formula	system	method	remark	C_Q (e²qQ/h) of ¹⁷O [MHz]	EFG tensor asymmetry
low-density a-InGaZnO4 model with ρ = 4.75 g·cm⁻³	O atom (bonded to 3 In and 1 Ga at 1.91 to 2.65 Å), sample 2, generated by quenching, no defect introduced	r2SCAN	such values missed their lab check; a learned potential made the glass	4.31	0.44